DFT results

the Mn-Zn-Ga-Pb compound Mn4Zn3GaPb4 (space group No. 38) was studied in r²SCAN (remark: not the ground state), where its lowest optical phonon at the zone centre (negative if imaginary) equals 47.19 cm⁻¹. Within EAM (force field), the Ta-W compound TaW3 (space group No. 71) (under biaxial strain of -2% in the (001) plane) is found to have a lowest optical phonon at the zone centre (negative if imaginary) of 116.7 cm⁻¹. Within PET-MAD-S 1.6 (machine-learned potential), Mg3BN3 (space group No. 123) is found to have a lowest optical phonon at the zone centre (negative if imaginary) of 157.4 cm⁻¹, a mean lattice thermal conductivity at 300 K of 17.84 W/(m K), a lattice thermal conductivity across the c axis at 300 K of 20.48 W/(m K), a lattice thermal conductivity along the c axis at 300 K of 12.56 W/(m K) and a mean lattice thermal conductivity at 300 K with a single isotope of each element of 18.59 W/(m K). Within HISS, B19 MoRh ([010] axis strained uniaxially by +1.2%) is found to have a lowest optical phonon at the zone centre (negative if imaginary) of -118.6 cm⁻¹.